DFT results

crystal, symmetry, system, theory, remark, result
CaCu2P2, #139, "point defect V_Cu⁰, 25-atom cell", HSE06, -, density of states within about 0.4 eV of the Fermi level 0.101 states/eV per atom
Sc2ZrNiCu2Al3, #38, "point defect C_i⁰, 36-atom cell", r2SCAN, -, density of states within about 0.4 eV of the Fermi level 0.563 states/eV per atom
Ru7Rh5, #156, -, OFR2, -, density of states within about 0.4 eV of the Fermi level 1.041 states/eV per atom
Ti2FeCoSb2, #122, "point defect V_Ti⁰, 24-atom cell", PBEsol, doubtful, density of states within about 0.4 eV of the Fermi level 0.839 states/eV per atom; net spin moment of the cell 0.026 μB; largest spin moment on one atom 1.290 μB